First-principles data

beta-SrCN2, P = 4 GPa / TPSS / mean electron mass: 0.58 m_e
MoCo2 (Cmcm), P = 20 GPa / PBEsol+DMFT / largest lasting moment of a d shell in the paramagnet: 0.221 μB / largest instantaneous moment of a d shell: 1.743 μB / mass enhancement of the quasiparticles: 1.425